With DFT (PBEsol), we obtain for lead zirconium oxide (PbZrO3) in Amm2, No. 38 (+3% [100]/[010] shear strain) a hole effective mass (harmonic mean over directions) of 0.573 m_0, a strain energy per atom of 2.746 meV atom⁻¹ and a shear stress τ of 2.028 GPa.
Calculations on rutile SnO2 in P42/mnm (-0.75% biaxial strain in the (100) plane) with TASK yield a hole effective mass (harmonic mean over directions) of 1.461 m_0.